Simulation summary

an extra Ru atom in phosphosilicate glass with one P to eight Si, charge +3, mean over cells' lowest sites; DFT (r2SCAN) (remark: this method missed its lab check; the glass is a bond-switching model); distance between Ru and the closest atom 1.84 Å
Ru atom inserted into amorphous La2O3, for q = +1, averaged over cells with only the lowest-energy site of each counted; DFT (r2SCAN) (remark: this method missed its lab check; a learned potential made the glass); distance between Ru and the closest atom 2.03 Å